Crystal & Case & Method & Remark & Shortest Mn–O interatomic distance involving the solute [Å] & Shortest Mn–Ru interatomic distance involving the solute [Å] & Shortest Mn–Al interatomic distance involving the solute [Å] & Atoms-in-molecules (AIM) charge of the Mn solute atom [e] & m$_{Hirshfeld}$ of the Mn solute [Bohr magnetons] & V$_{Voronoi}$ of the Mn solute [Å3] \\
\hline
substitutional Mn on Al sites at the RuAl(110)/O-terminated α-quartz SiO$_{2}$(0001) coincidence interface & most stable site, one solute atom per 1.26 nm², matched at 10:6 surface cells, rotated by 0°, SiO2 strained by 1.1% and -1% & DFT-r2SCAN & an idealized interface, with no sites tried inside the SiO2; the partner has distorted; the host has moments that may be an artifact; the interface was relaxed in a higher electronic state & 2.13 & 2.60 & 2.88 & 1.04 & 4.13 & 16.4 \\